compound; symmetry; method; fractional change in magnetic moment per fractional change in volume; bulk modulus [GPa]
NbCo4Ga3; R-3m; DFT (r2SCAN); 2.14; 184
GaInCo2Fe2Ti2; P-4m2; DFT (r2SCAN); 1.83; 139
Ta5W4Cr; P4/mmm; DFT (r2SCAN); 7.64; 243
Zr4VN4; I4/m; DFT (r2SCAN); 3.10; 199
TiMoMn4; F-43m; DFT (r2SCAN); 1.75; 101
SrRu2O8; R-3; DFT (r2SCAN); 0.05; 24.3
Fe4CrV5; P4/mmm; DFT (r2SCAN); 2.58; 110
BaFeRuP2; I-4m2; DFT (r2SCAN); 1.98; 78.3
AuNiF; Pmn2_1; DFT (r2SCAN); 0.13; 64.8
In4MnCuSe8; R3m; r2SCAN+rVV10; 0.50; 65.9
ZrVSe4; C2/m; r2SCAN+rVV10; 0.26; 29.9
Ir3CoLa2Si4; P-4m2; DFT (r2SCAN); 2.42; 138